[r2SCAN on r2SCAN+rVV10 geometries] hydroxylated monoclinic HfO2(-111), with 2.3 terminal OH and 2.3 bridging OH per nm², surface Hf atom (bonded to 6 O, and to N of the adsorbate; 1.5 Å below the adsorbate-free surface's top heavy atom) beside the adsorbed product of the step O-H* + O-Zr(NMe2)3* → (O)2Zr(NMe2)2* + HNMe2 (earlier: Zr(NMe2)4 binds at O-H and loses NMe2 as HNMe2), coverage 0.76 per nm² (remark: the product may have lower forms): Bader charge of Hf (ground state) = 2.63 e, Bader charge of Hf (with the core hole, counting its charge) = 2.75 e